DFT results

crystal  space group  case  method  remark  result
Al2In3NP4  #8  neutral H interstitial defect, pure-element reservoirs, 30-atom supercell  r2SCAN+D3(BJ)  doubtful: it includes the strain energy of another functional's geometry  formation energy 0.33 eV
K2NiF4-type SnBa2O4  -  -  HSE06  -  computed band gap 4.43 eV
Bi2AgPd9  #123  neutral O interstitial defect, 24-atom simulation cell  r²SCAN  -  density of states within about 0.4 eV of the Fermi level 0.623 states/eV per atom
TmCo2B2C  I4/mmm  -  MS0  -  density of states within about 0.2 eV of the Fermi level 0.412 states/eV per atom; spin polarisation near the Fermi level -43.32 %; largest spin moment on one atom 1.717 μB
Ca2Sn2AsP  -  (110) film, about 12 Å thick, with Ba for the outermost Ca  HSE06  -  computed band gap 0.00 eV
Y2Ge3  #71  neutral native Y interstitial, 25-atom simulation cell  PBEsol  -  density of states within about 0.4 eV of the Fermi level 0.470 states/eV per atom
K2CsBr3  #71  (010) slab, t_film = 3.4 Å  r2SCAN+D4  -  surface energy 0.14 J/m2
Mo3TaS4Se4  #6  two-dimensional crystal, thickness 1 layer  BEEF-vdW  doubtful  work function 5.66 eV